Calculated properties

[DFT-r2SCAN] OTe3Zn4 in #215, +3% (001) biaxial strain (remark: without LO-TO splitting): top zone-centre optical mode = 321 1/cm
[DFT-PBEsol] InGa3P3Sb in R3m (remark: without LO-TO splitting): top zone-centre optical mode = 358 1/cm
[DFT-PBEsol] Li2Mg2TlGaO6 in C2, +1.5% biaxial strain in the (001) plane, other dimensions held (remark: without LO-TO splitting): top zone-centre optical mode = 552 1/cm
[r2SCAN+rVV10] SnSe in P3m1, +2.4% biaxial strain in the (0001) plane (remark: without LO-TO splitting): top zone-centre optical mode = 189 1/cm